At the r2SCAN level, Ti2MoAu [Fm-3m] shows a formation energy per atom of -0.30 eV atom⁻¹.
At the HSE06 level, a neutral nitrogen vacancy defect (site 3 of 5) in Ga2Al4N5As [Cm] (24-atom simulation cell, with respect to the elemental phases) (remark: doubtful: it includes the strain energy of another functional's geometry) shows a formation energy E_f of 2.60 eV.